First-principles data

r2SCAN run on tetragonal V8Pd (I4/mmm) finished: lowest zone-centre optic mode frequency (negative when imaginary) = 144.6 1/cm